DFT results

RuIrSi4 (space group R-3m, rhombohedral) was studied in GGA-PBEsol, where its volume equals 15.0 Å³/atom.
Within GFN1-xTB (tight binding), Al6P5As (space group R3, rhombohedral) is found to have a lowest zone-centre optic mode frequency (negative when imaginary) of 83.66 cm⁻¹.